First-principles data

formula	symmetry	case	functional	result
IrB	Cmcm	-	DFT (r2SCAN)	lattice constant a 3.985 Å; lattice constant b 5.856 Å; lattice constant c 3.941 Å
Ru<sub>3</sub>IrCu<sub>2</sub>Al<sub>6</sub>	P4mm, no. 99	neutral V<sub>Ru</sub> (site 3 of 3), supercell of 48 atoms	DFT (r2SCAN)	density of states within about 0.4 eV of the Fermi level 0.380 states/eV per atom